Computed values

| Formula | Case | Method | Remark | Binding energy (positive if bound) relative to interstitial H 6.5 Å into the amorphous Al2O3 (Fermi level at the VBM of monolayer MoS2) [eV] | Binding energy (positive if bound) relative to interstitial H 6.5 Å into the amorphous Al2O3 (Fermi level at mid-gap of monolayer MoS2) [eV] | Binding energy (positive if bound) relative to interstitial H 6.5 Å into the amorphous Al2O3 (Fermi level at the CBM of monolayer MoS2) [eV] |
|---|---|---|---|---|---|---|
| oxygen dangling bond (two aluminum neighbors) with added hydrogen close to the interface of amorphous Al$_2$O$_3$ on single-layer MoS$_2$ | within non-crystalline Al$_2$O$_3$, 2.1 Å from interface no. 2 | HSE06+D3(BJ) | one site in one model; a lower structure may be missing; not checked against measurements | 1.28 | 1.50 | 1.50 |